Computed values

r2SCAN gives LaTaN3 (Cm) a shear modulus of 73.2 GPa, a Young's modulus (Y) of 186 GPa, a Poisson's ratio of 0.27, a ρ of 8.82 g cm⁻³, a bulk modulus under hydrostatic loading of 106 GPa and a Ranganathan–Ostoja-Starzewski anisotropy index of 2.7.

r²SCAN+rVV10 gives monoclinic Sc₂YTe₄ (C2/m) a shear modulus of 26.3 GPa, a Young's modulus (Y) of 66.8 GPa, a Poisson's ratio of 0.27, a ρ of 5.38 g cm⁻³, a bulk modulus under hydrostatic loading of 47.8 GPa and a Ranganathan–Ostoja-Starzewski anisotropy index of 0.16.

r2SCAN gives tetragonal GaY₂LaC (P4/mmm) a shear modulus of 54.7 GPa, a Young's modulus (Y) of 131 GPa, a Poisson's ratio of 0.19, a ρ of 5.36 g cm⁻³, a bulk modulus under hydrostatic loading of 71.0 GPa and a Ranganathan–Ostoja-Starzewski anisotropy index of 0.16.

r2SCAN gives tetragonal Sc₄GeS₃ (I4/mmm) a shear modulus of 66.4 GPa, a Young's modulus (Y) of 162 GPa, a Poisson's ratio of 0.22, a ρ of 3.90 g cm⁻³, a bulk modulus under hydrostatic loading of 97.6 GPa and a Ranganathan–Ostoja-Starzewski anisotropy index of 0.51.

r2SCAN predicts that WFe5Si4 (P4/mmm) has a shear modulus of 151 GPa, a Young's modulus (Y) of 375 GPa, a Poisson's ratio of 0.24, a ρ of 8.89 g cm⁻³, a bulk modulus under hydrostatic loading of 242 GPa and a Ranganathan–Ostoja-Starzewski anisotropy index of 0.07.

r²SCAN+rVV10 gives monoclinic C₈H₄O₄Sn (C2) a shear modulus of 8.4 GPa, a Young's modulus (Y) of 21.8 GPa, a Poisson's ratio of 0.29, a ρ of 2.50 g cm⁻³, a bulk modulus under hydrostatic loading of 15.6 GPa and a Ranganathan–Ostoja-Starzewski anisotropy index of 2.2.

r²SCAN+U predicts that triclinic V₂AlScO₆ (P1) has a shear modulus of 96.2 GPa, a Young's modulus (Y) of 252 GPa, a Poisson's ratio of 0.31, a ρ of 4.42 g cm⁻³, a bulk modulus under hydrostatic loading of 218 GPa and a Ranganathan–Ostoja-Starzewski anisotropy index of 0.13.

r2SCAN gives tetragonal SnRhCu₂ (P4/mmm) a shear modulus of 58.2 GPa, a Young's modulus (Y) of 156 GPa, a Poisson's ratio of 0.34, a ρ of 10.2 g cm⁻³, a bulk modulus under hydrostatic loading of 163 GPa and a Ranganathan–Ostoja-Starzewski anisotropy index of 0.53.

r²SCAN+rVV10 predicts that monoclinic C₄H₁₄ClErO₉ (C2/c) has a shear modulus of 15.3 GPa, a Young's modulus (Y) of 39.9 GPa, a Poisson's ratio of 0.30, a ρ of 2.54 g cm⁻³, a bulk modulus under hydrostatic loading of 30.4 GPa and a Ranganathan–Ostoja-Starzewski anisotropy index of 2.4.

r2SCAN predicts that PdSb2O6 (P-31m) has a shear modulus of 64.8 GPa, a Young's modulus (Y) of 169 GPa, a Poisson's ratio of 0.30, a ρ of 6.69 g cm⁻³, a bulk modulus under hydrostatic loading of 127 GPa and a Ranganathan–Ostoja-Starzewski anisotropy index of 0.57.

r2SCAN predicts that cubic Cu₃CaGe₄O₁₂ (Im-3) has a shear modulus of 140 GPa, a Young's modulus (Y) of 350 GPa, a Poisson's ratio of 0.25, a ρ of 6.30 g cm⁻³, a bulk modulus under hydrostatic loading of 235 GPa and a Ranganathan–Ostoja-Starzewski anisotropy index of 0.01.

r2SCAN gives Ti2MnCo3 (P-3m1) a shear modulus of 99.3 GPa, a Young's modulus (Y) of 248 GPa, a Poisson's ratio of 0.25, a ρ of 7.08 g cm⁻³, a bulk modulus under hydrostatic loading of 165 GPa and a Ranganathan–Ostoja-Starzewski anisotropy index of 0.11.

r2SCAN gives CaAlF5 (Immm) a shear modulus of 39.5 GPa, a Young's modulus (Y) of 103 GPa, a Poisson's ratio of 0.31, a ρ of 2.88 g cm⁻³, a bulk modulus under hydrostatic loading of 88.5 GPa and a Ranganathan–Ostoja-Starzewski anisotropy index of 4.6.

r2SCAN predicts that Cu3Ag2Zn4 (C2/m) has a shear modulus of 29.2 GPa, a Young's modulus (Y) of 81.1 GPa, a Poisson's ratio of 0.39, a ρ of 8.97 g cm⁻³, a bulk modulus under hydrostatic loading of 122 GPa and a Ranganathan–Ostoja-Starzewski anisotropy index of 6.3.

r2SCAN gives α-BaZr(PO4)2 (C2/m) a shear modulus of 36.1 GPa, a Young's modulus (Y) of 90.6 GPa, a Poisson's ratio of 0.25, a ρ of 3.85 g cm⁻³, a bulk modulus under hydrostatic loading of 52.7 GPa and a Ranganathan–Ostoja-Starzewski anisotropy index of 1.1.

r2SCAN gives MgHfPt2 (Fm-3m) a shear modulus of 46.1 GPa, a Young's modulus (Y) of 127 GPa, a Poisson's ratio of 0.38, a ρ of 14.5 g cm⁻³, a bulk modulus under hydrostatic loading of 171 GPa and a Ranganathan–Ostoja-Starzewski anisotropy index of 1.6.

r2SCAN predicts that Ca3SiO4Br2 (P-1) has a shear modulus of 18.2 GPa, a Young's modulus (Y) of 49.1 GPa, a Poisson's ratio of 0.35, a ρ of 3.45 g cm⁻³, a bulk modulus under hydrostatic loading of 52.8 GPa and a Ranganathan–Ostoja-Starzewski anisotropy index of 1.8.

r2SCAN predicts that hexagonal Rh₆SrSb₃As (P-6m2) has a shear modulus of 63.3 GPa, a Young's modulus (Y) of 168 GPa, a Poisson's ratio of 0.33, a ρ of 9.75 g cm⁻³, a bulk modulus under hydrostatic loading of 160 GPa and a Ranganathan–Ostoja-Starzewski anisotropy index of 0.05.

r2SCAN gives cubic Ni₂₀V₃B₆ (Fm-3m) a shear modulus of 107 GPa, a Young's modulus (Y) of 282 GPa, a Poisson's ratio of 0.32, a ρ of 8.31 g cm⁻³, a bulk modulus under hydrostatic loading of 257 GPa and a Ranganathan–Ostoja-Starzewski anisotropy index of 0.00.

r2SCAN predicts that Ni5Al2Si (Pbam) has a shear modulus of 69.9 GPa, a Young's modulus (Y) of 188 GPa, a Poisson's ratio of 0.34, a ρ of 7.03 g cm⁻³, a bulk modulus under hydrostatic loading of 198 GPa and a Ranganathan–Ostoja-Starzewski anisotropy index of 1.4.

r²SCAN+rVV10 predicts that monoclinic C₆H₄CaN₂O₅ (P2₁/c) has a shear modulus of 12.3 GPa, a Young's modulus (Y) of 32.5 GPa, a Poisson's ratio of 0.32, a ρ of 1.95 g cm⁻³, a bulk modulus under hydrostatic loading of 24.3 GPa and a Ranganathan–Ostoja-Starzewski anisotropy index of 5.9.

r2SCAN predicts that hexagonal Pr₄NS₃Cl₃ (P6₃mc) has a shear modulus of 22.1 GPa, a Young's modulus (Y) of 59.1 GPa, a Poisson's ratio of 0.34, a ρ of 4.87 g cm⁻³, a bulk modulus under hydrostatic loading of 61.5 GPa and a Ranganathan–Ostoja-Starzewski anisotropy index of 0.48.

r2SCAN predicts that orthorhombic ordered LaGe₀.₅Si₁.₅ (Imm2) has a shear modulus of 32.6 GPa, a Young's modulus (Y) of 85.9 GPa, a Poisson's ratio of 0.32, a ρ of 5.38 g cm⁻³, a bulk modulus under hydrostatic loading of 76.9 GPa and a Ranganathan–Ostoja-Starzewski anisotropy index of 0.41.

r²SCAN+rVV10 predicts that olivine-type ZnLi₂I₄ has a shear modulus of 10.3 GPa, a Young's modulus (Y) of 26.1 GPa, a Poisson's ratio of 0.27, a ρ of 4.49 g cm⁻³, a bulk modulus under hydrostatic loading of 18.5 GPa and a Ranganathan–Ostoja-Starzewski anisotropy index of 0.28.